Crystal, Symmetry, Case, Theory, Remark, Ionization potential (IP) [eV]
Ge2Si, P21, "(100) surface, 11.7 Å film, hydrogen-capped", GGA-PBEsol, -, 4.91
HgZnSSe(110) surface, "P222_1, No. 17", 4.1 Å film, HLE17, -, 7.26
Rb2CrCl4(100) surface, "I4/mmm, No. 139", 5.0 Å film, r²SCAN+rVV10, -, 4.28
NiSiO3(001) surface, "C2/c, No. 15", 4.9 Å film, r²SCAN, "doubtful: the cells may differ in a second way, such as a distortion that only some of them made, so their differences needn't come from the stated change", 6.00
KMnVF6(11-20) surface, "P312, No. 149", 8.2 Å film, HISS, -, 7.54
RbScO2, I-42d, "(110) surface, 6.3 Å film", HISS, -, 5.70
alpha-CsReO4(001) surface, "I4_1/amd, No. 141", 14.7 Å film, GGA-PBEsol, -, 7.42
MoInO4, P21/c, "(001) surface, 3.6 Å film", PBEsol+SOC, -, 4.89
Na2CN2(010) surface, "C2/m, No. 12", 4.9 Å film, r²SCAN+rVV10, -, 4.46
BaMgO2(010) surface, "Pnma, No. 62", 5.2 Å film, HSE, -, 4.55
CsRbPdSe2(100) surface, "Imm2, No. 44", 15.3 Å film, HSE, -, 2.62
Ti2FeCoSb2, I-42d, "(110) surface, 8.3 Å film", r²SCAN, doubtful, 4.26
Sb4STe5, "Cm, No. 8", "sheet, 2 layers", GGA-PBEsol, doubtful, 4.59
AgP2VS6, -, sheet, r²SCAN+D3(BJ)-ATM, not the ground state, 6.11
BiSb2GaTe6, "Cm, No. 8", "sheet, 3 layers", rVV10, doubtful, 4.96
MgCN2(11-20) surface, "R-3m, No. 166", 6.5 Å film, HSE, -, 6.36
TlCdAsBr6(11-20) surface, "P312, No. 149", 13.9 Å film, LDA, -, 7.02
InGaNAs(110) surface, "Pmc2_1, No. 26", 16.4 Å film, GGA-PBEsol, -, 5.09
Ga2Al5N7(001) surface, "C2/m, No. 12", 12.8 Å film, r²SCAN+D3(BJ)+SOC, -, 5.30
YSeF(10-10) surface, "P6_3/mmc, No. 194", 7.0 Å film, r²SCAN+D3(BJ), -, 6.91
Ca2Pd2Bi(100) surface, "C2/c, No. 15", 9.7 Å film, r²SCAN, -, 2.88
SnPtO4(110) surface, "I4_1md, No. 109", 11.6 Å film, GGA-PBEsol, -, 6.58
CdHg2ZnS4(11-20) surface, "P3m1, No. 156", 6.1 Å film, HSE, -, 6.44
MgZn2Te3(100) surface, "I-4m2, No. 119", 6.5 Å film, r²SCAN+D4, -, 5.53